Calculated properties

- Zr2Ni3P3 (Pnma): PBEsol intrinsic resistivity at 300 K 78.0 μΩ cm
- ScTe4 (P4/mcc): r²SCAN intrinsic resistivity at 300 K 84.0 μΩ cm
- ZrPtGa (P-62c): r²SCAN intrinsic resistivity at 300 K 180.0 μΩ cm
- Zr3AlN (Cmcm): r²SCAN intrinsic resistivity at 300 K 32.0 μΩ cm
- Sm3Ga (Pm-3m): r²SCAN intrinsic resistivity at 300 K 100.0 μΩ cm
- ThFe4Al8 (I4/mmm): PBEsol intrinsic resistivity at 300 K 37.0 μΩ cm
- MgRh4Zn2Ge (P4/mmm): r²SCAN intrinsic resistivity at 300 K 4.4 μΩ cm
- NiPtCuGa (Pmmm): PBEsol + SOC intrinsic resistivity at 300 K 13.0 μΩ cm
- ErNiP (P63/mmc): r²SCAN intrinsic resistivity at 300 K 28.0 μΩ cm
- YNiAl3 (Pnma): r²SCAN intrinsic resistivity at 300 K 23.0 μΩ cm
- NiPtSi2 (P21/m): PBEsol + SOC intrinsic resistivity at 300 K 22.0 μΩ cm
- Ti5Si3C (P63/mcm): r²SCAN intrinsic resistivity at 300 K 61.0 μΩ cm
- TbNiAl2 (Cmcm): r²SCAN intrinsic resistivity at 300 K 22.0 μΩ cm
- CaNi3AgB (P6/mmm): r²SCAN intrinsic resistivity at 300 K 12.0 μΩ cm
- TiGeSi (Cmcm): r²SCAN intrinsic resistivity at 300 K 20.0 μΩ cm
- Pd5SnP (P4/mmm): r²SCAN intrinsic resistivity at 300 K 20.0 μΩ cm
- FePd6Cu (P4/mmm): PBEsol intrinsic resistivity at 300 K 6.3 μΩ cm
- antifluorite Ir2P: r²SCAN intrinsic resistivity at 300 K 3.9 μΩ cm
- BaCd2 (Imma): r²SCAN intrinsic resistivity at 300 K 76.0 μΩ cm
- Sn4P3 (R-3m): PBEsol + SOC intrinsic resistivity at 300 K 19.0 μΩ cm
- TaW7 (P4/mmm): PBEsol + SOC intrinsic resistivity at 300 K 5.9 μΩ cm
- B33 HfPt (Cmcm): r²SCAN intrinsic resistivity at 300 K 19.0 μΩ cm
- Ta4Nb (I4/m): PBEsol + SOC intrinsic resistivity at 300 K 19.0 μΩ cm
- ScPt5Si (P4/mmm): r²SCAN intrinsic resistivity at 300 K 9.7 μΩ cm